Calculated properties

According to DFT-PBEsol, Na₂Be₂AsSb (P6̄m2, hexagonal) has a Debye characteristic temperature from elastic data of 345.1 K.

According to DFT-PBEsol, Zn₂Cd₂Se₃Te (P3m1, trigonal) has a Debye characteristic temperature from elastic data of 206.0 K.

At the SevenNet-0 (machine-learned potential) level, SiSn (Imm2, orthorhombic) shows a Debye characteristic temperature from elastic data of 216.1 K.

According to DFT-PBEsol, α-PbO2-type tin dioxide (Pbcn, orthorhombic) has a Debye characteristic temperature from elastic data of 495.7 K. Measurements on SnO2 (rutile, P42/mnm) find a Debye temperature of 563 K.